Computed values

Ba2InO3Cl (100) surface (P4/nmm, No. 129), 8.4 Å film by vdW-DF (remark: doubtful: it includes the strain energy of another functional's geometry) → γ_surf 0.74 J/m²
IrAuSn4 (P4/mmm), (101) surface, 3.8 Å film by r2SCAN+SOC (remark: doubtful: it includes the strain energy of another functional's geometry) → γ_surf 0.63 J/m²
YNiO3 (100) surface (Pnma, No. 62), 5.5 Å film by DFT-PBEsol → γ_surf 1.33 J/m²
Pt3Pd2Cu (10-10) surface (P-3m1, No. 164), 4.7 Å film by MACE-MPA-0 (machine-learned potential) → γ_surf 1.70 J/m²
VMo2C2 (11-20) surface (R-3m, No. 166), 7.4 Å film by PET-OMat-S (machine-learned potential) → γ_surf 2.79 J/m²
LaAgPb (11-20) surface (P6_3mc, No. 186), 9.7 Å film by DFT-PBEsol → γ_surf 1.07 J/m²
VAlO3 (100) surface (P2_1/m, No. 11), 14.7 Å film by DFT-HSE06 (remark: not the ground state) → γ_surf 1.57 J/m²
BaMgS2 (001) surface (Pnma, No. 62), 20.7 Å film by DFT-PBEsol → γ_surf 0.60 J/m²
La2Fe2P2N (110) surface (C2/m, No. 12), 10.4 Å film by AM05 (remark: doubtful: it includes the strain energy of another functional's geometry) → γ_surf 1.62 J/m²
Pb2CGe (11-20) surface (R3m, No. 160), 6.1 Å film by DFT-r2SCAN (remark: doubtful: it includes the strain energy of another functional's geometry) → γ_surf -0.12 J/m²
TlNO2 (P3121), (10-10) surface, 15.9 Å film by DFT-PBEsol → γ_surf 0.10 J/m²
Zr5Ga3 (101) surface (I4/mcm, No. 140), 7.2 Å film by DFT-HSE06 (remark: doubtful: it includes the strain energy of another functional's geometry) → γ_surf 1.80 J/m²